Simulation summary

PbCd$_2$ZnSe$_4$(010) (Cm, #8), 8.5 Å film / LDA (remark: doubtful: it includes the strain energy of another functional's geometry) / surface energy 0.27 J/m²
SrAuCuGe$_2$(100) (I-4m2, #119), 10.9 Å film / HSEsol (remark: doubtful: it includes the strain energy of another functional's geometry) / surface energy 1.06 J/m²